DFT results

Pb₄SSeTe₂ (P2/m, No. 10), neutral S-on-Te antisite defect (site 2 of 2), 32-atom cell, from the pure elements; r²SCAN; defect formation enthalpy ΔHf -0.2 eV
Co₂Al₅ (P6₃/mmc, No. 194), substitutional Mo on the Al site (next to 6 Al and 6 Co), 1 in 20; TM; density of electronic states g(E) within roughly 0.4 eV on either side of the Fermi level 0.377 states/eV per atom